First-principles data

aluminum trifluoride, Al knock-on, α-AlF3 structure, bonded to 6 F, 176-atom cell at 0 K, kicked about 3° off [10-10], 40° from pointing at a bonded neighbour, on a line that passes 1.1 Å from the F atom 1.4 Å ahead, one trajectory after a recoil of 81 eV | r2SCAN molecular dynamics | recoil atom kinetic energy after 36.15 fs: 21.62 eV | recoil atom kinetic energy after 53.98 fs: 0.88 eV | recoil atom kinetic energy after 80.65 fs: 0.22 eV | recoil atom kinetic energy after 121.65 fs: 1.38 eV | recoil atom kinetic energy after 182.99 fs: 1.31 eV | recoil atom kinetic energy after 269.62 fs: 0.05 eV
IGZO, O knock-on, layered, Ga/Zn-ordered structure, axes b < a < c, bonded to 3 In and 1 Zn, 182-atom cell at 0 K, kicked about 3° off [100], 60° from pointing at a bonded neighbour, on a line that passes 0.9 Å from the In atom 3.9 Å ahead, one trajectory after a recoil of 14.3 eV | r2SCAN molecular dynamics | recoil atom kinetic energy after 311.75 fs: 0.36 eV
antimony tritelluride, Sb knock-on, tetradymite structure, bonded to 6 Te, 140-atom cell at 0 K, at r2SCAN+rVV10's lattice, kicked about 3° off [11-20], 43° from pointing at a bonded neighbour, on a line that passes 0.2 Å from the Sb atom 4.3 Å ahead, one trajectory after a recoil of 7.57 eV | r2SCAN molecular dynamics | recoil atom kinetic energy after 79.7 fs: 0.43 eV | recoil atom kinetic energy after 115.28 fs: 0.26 eV | recoil atom kinetic energy after 175.28 fs: 0.25 eV | recoil atom kinetic energy after 257.78 fs: 0.07 eV | recoil atom kinetic energy after 385.28 fs: 0.23 eV | recoil atom kinetic energy after 572.78 fs: 0.07 eV
aluminum arsenide (F-43m), Al knock-on, bonded to 4 As, 144-atom cell at 0 K, kicked along [1 1 0.17], 28° from pointing at a bonded neighbour, on a line that passes 0.5 Å from the Al atom 4.0 Å ahead, one trajectory after a recoil of 17.2 eV | r2SCAN molecular dynamics | recoil atom kinetic energy after 404.48 fs: 0.24 eV
HfO2, recoiling O atom, monoclinic baddeleyite structure, axes a < b < c, β = 99°, bonded to 3 Hf, 192-atom cell at 0 K, kicked about 3° off [001], 69° from pointing at a bonded neighbour, on a line that passes 1.0 Å from the O atom 2.6 Å ahead, one trajectory after a recoil of 24.8 eV | r2SCAN molecular dynamics (remark: may be off, as a trajectory didn't conserve energy well) | recoil atom kinetic energy after 2.6 fs: 23.87 eV | recoil atom kinetic energy after 3.91 fs: 22.90 eV | recoil atom kinetic energy after 5.9 fs: 20.90 eV | recoil atom kinetic energy after 8.67 fs: 17.57 eV | recoil atom kinetic energy after 12.44 fs: 14.55 eV | recoil atom kinetic energy after 18.43 fs: 7.55 eV
molybdenum(IV) sulfide, S knock-on, 2H polytype, bonded to 3 Mo, 150-atom cell at 0 K, at r2SCAN+rVV10's lattice, kicked about 3° off the line of one of its bonds, towards that neighbour, 3° from pointing at a bonded neighbour, 47° from the c axis, on a line that passes 0.1 Å from the Mo atom 2.4 Å ahead, one trajectory after a recoil of 24.8 eV | r2SCAN molecular dynamics | recoil atom kinetic energy after 39.83 fs: 6.39 eV | recoil atom kinetic energy after 58.65 fs: 3.20 eV | recoil atom kinetic energy after 91.55 fs: 0.79 eV | recoil atom kinetic energy after 132.01 fs: 0.77 eV | recoil atom kinetic energy after 197.03 fs: 0.67 eV | recoil atom kinetic energy after 298.85 fs: 0.01 eV
boron nitride, N knock-on, hexagonal BN structure, bonded to 3 B, 192-atom cell at 0 K, at r2SCAN+rVV10's lattice, kicked about 3° off [-1010], 3° from pointing at a bonded neighbour, on a line that passes 0.1 Å from the B atom 1.4 Å ahead, one trajectory after a recoil of 88.7 eV | r2SCAN molecular dynamics | recoil atom kinetic energy after 25.74 fs: 3.99 eV | recoil atom kinetic energy after 38.83 fs: 0.68 eV | recoil atom kinetic energy after 58.23 fs: 0.67 eV | recoil atom kinetic energy after 86.62 fs: 1.04 eV | recoil atom kinetic energy after 129.82 fs: 0.32 eV | recoil atom kinetic energy after 194.93 fs: 0.34 eV
AlSb (F-43m), recoiling Al atom, bonded to 4 Sb, 144-atom cell at 0 K, kicked about 3° off [100], 53° from pointing at a bonded neighbour, on a line that passes 2.0 Å from the Sb atom 4.7 Å ahead, one trajectory after a recoil of 14.3 eV | r2SCAN molecular dynamics | recoil atom kinetic energy after 3.35 fs: 13.85 eV | recoil atom kinetic energy after 5.62 fs: 13.10 eV | recoil atom kinetic energy after 7.97 fs: 12.12 eV | recoil atom kinetic energy after 11.68 fs: 10.55 eV | recoil atom kinetic energy after 17.02 fs: 9.15 eV | recoil atom kinetic energy after 24.03 fs: 9.05 eV